First-principles data

Q: What does hybrid DFT (HSE06) give for Ag1 Au1 Pd2 Sn4 [P-3m1, No. 164] (uniaxial strain ∥ [0001]: +1.5%, transverse dimensions constant)?
A: The density of states within about 0.2 eV of the Fermi energy is 0.295 states/eV per atom.

Task: estimate the SevenNet-0 (machine-learned potential) result for Al3 Co3 Li3 Nb2 Ta1 [P1, No. 1].
Answer: bulk modulus B 137 GPa

Task: estimate the BEEF-vdW result for ordered Hf0.75Ti0.25Se2 [R-3m, No. 166] (using the Hf3ZrSe8 cell parameters).
Answer: median energy of optical transitions 2.219 eV

Task: estimate the hybrid DFT (HSE06) result for Sr2RhAl [R3m].
Answer: cell volume per atom 33.1 Å³/atom